Task: estimate the PBE result for BeMnO3 in R-3c.
Answer: maximum local magnetic moment 2.28 Bohr magnetons, magnetic polarization J 0.00 T and energy of the lowest non-ferromagnetic order relative to the ferromagnetic state -98 meV per magnetic atom